1. GeSiO4 in Cmmm, Sb substituting for Ge, 1 in 4: PBEsol substitutional energy 3.53 eV
2. ordered Mg0.5Zn0.5O in P3m1, #156, Ga_{Zn} center (site 1 of 2), on 1 of 8 sublattice sites: PBE substitutional energy 0.08 eV
3. HfSiC2 in P3m1, #156, Ga_{Si} center (site 3 of 3), on 1 of 9 sublattice sites: PBEsol substitutional energy 1.92 eV
4. CoNi3Si8 in Pm-3m, #221, Ru_{Ni} center, on 1 of 12 sublattice sites: SevenNet-0 (machine-learned potential) substitutional energy -0.33 eV
5. HfSnSSe3 in P3m1, Cl substituting for S, 1 in 4: PET-OMat-S+D3(BJ) (machine-learned potential) substitutional energy -0.57 eV
6. V6Ni16Si7 in Fm-3m, Zn substituting for Si (site 2 of 2), 1 in 7: optB86b-vdW (remark: doubtful: it includes the strain energy of another functional's geometry) substitutional energy 2.15 eV
7. fluorite-type CoSi2 in Fm-3m, #225, Ga_{Si} center, on 1 of 16 sublattice sites: LDA (remark: doubtful: it includes the strain energy of another functional's geometry) substitutional energy 0.73 eV
8. ordered Sc0.5Al0.5N in R-3m, #166, O_{N} center, on 1 of 14 sublattice sites: LDA (remark: doubtful: it includes the strain energy of another functional's geometry) substitutional energy -2.52 eV
9. SrGaAlTe4 in I222, #23, La_{Sr} center, on 1 of 4 sublattice sites: PBE substitutional energy 0.43 eV
10. Ga2AsSb in R3m, Se substituting for Sb (site 2 of 2), 1 in 8: PET-OMat-S (machine-learned potential) substitutional energy -0.55 eV
11. ordered In0.5Ga0.5P0.5As0.5 in R3m, #160, Ge_{As} center (next to 4 Ga), on 1 of 8 sublattice sites: PBEsol substitutional energy 1.00 eV
12. Mg4AsCl5 in P31m, #157, Br_{Cl} center (site 2 of 2), on 1 of 15 sublattice sites: PET-OMat-S (machine-learned potential) substitutional energy 0.65 eV
13. SiC in Cm, #8, N_{C} center (next to 2 C and 2 Si), on 1 of 15 sublattice sites: PET-OMat-S (machine-learned potential) substitutional energy -0.88 eV
14. ordered InP0.5Sb0.5 in P3m1, #156, Ge_{Sb} center, on 1 of 9 sublattice sites: PBE (remark: doubtful) substitutional energy 0.48 eV
15. Ta3Pb in Pm-3n, #223, Hf_{Ta} center, on 1 of 24 sublattice sites: PBE (remark: doubtful: it includes the strain energy of another functional's geometry) substitutional energy -0.19 eV
16. CaHgGeSe3 in P-6, Ga substituting for Ge, 1 in 6: MACE-MPA-0 (machine-learned potential) substitutional energy -0.94 eV
17. PdCoSi4 in P4/mmm, #123, Au_{Pd} center, on 1 of 4 sublattice sites: PET-OMat-S (machine-learned potential) substitutional energy 1.38 eV
18. GeCrTe3, Sb substituting for Ge in a sheet, 1 in 6: LAK (remark: doubtful: it includes the strain energy of another functional's geometry) substitutional energy 0.64 eV
19. Ge5SiN8 in R-3m, Al substituting for Ge (4-fold site), 1 in 10: r2SCAN substitutional energy -1.05 eV
20. wurtzite AlN, Ge_{Al} center, on 1 of 24 sublattice sites: vdW-DF-cx (remark: doubtful: it includes the strain energy of another functional's geometry) substitutional energy 4.98 eV
21. ordered Si0.5Ge0.5 in R3m, #160, Bi_{Ge} center (site 3 of 5), on 1 of 20 sublattice sites: PET-MAD-S 1.6 (machine-learned potential) substitutional energy 1.55 eV
22. La2O3 in C2/m, Cl substituting for O (4-fold site), under -2.4% of biaxial strain in the (10-10) plane, 1 in 24: LDA (remark: doubtful) substitutional energy 4.55 eV
23. Cd8Zn3HgS2Se10 in P1, #1, As_{Se} center (site 4 of 10), on 1 of 10 sublattice sites: RPBE (remark: doubtful: it includes the strain energy of another functional's geometry) substitutional energy 1.79 eV
24. GdBi2O4I in P4/mmm, #123, Y_{Gd} center, on 1 of 4 sublattice sites: PBEsol substitutional energy -0.22 eV
25. ordered InAs0.5Sb0.5 in P-4m2, #115, Te_{As} center, on 1 of 8 sublattice sites: PBE substitutional energy 0.03 eV
26. Si6Ge5Sn in P3m1, B substituting for Si (site 3 of 6), 1 in 18: PBEsol substitutional energy 0.75 eV
27. ordered HfS0.5Se0.75Te0.75 in P3m1, #156, Ta_{Hf} center (site 3 of 4), on 1 of 12 sublattice sites: r2SCAN+D3(BJ) substitutional energy 2.14 eV
28. hexagonal Ag2O, Hg_{Ag} center, on 1 of 18 sublattice sites: PBEsol substitutional energy -0.49 eV
29. CuGaSe2 in P3m1, #156, Sn_{Ga} center, on 1 of 9 sublattice sites: PET-OMat-S (machine-learned potential) substitutional energy 0.81 eV
30. WMoS4 in P-6m2, As substituting for S (next to 3 W), 1 in 16: LDA (remark: doubtful: it includes the strain energy of another functional's geometry) substitutional energy 2.35 eV
31. Cu6As2P3Br3 in R3, #146, Si_{As} center (site 1 of 2), on 1 of 4 sublattice sites: MACE-MPA-0 (machine-learned potential) substitutional energy 0.19 eV
32. Mg2GeHfO6 in R3, #146, Ga_{Hf} center, on 1 of 4 sublattice sites: PET-OMat-S+D3(BJ) (machine-learned potential) substitutional energy 6.07 eV